formula	space group	functional	Pd d-band centre (occupied states only) [eV]
tetragonal Hf2Pd2Sn	P4/mbm	r²SCAN	-4.26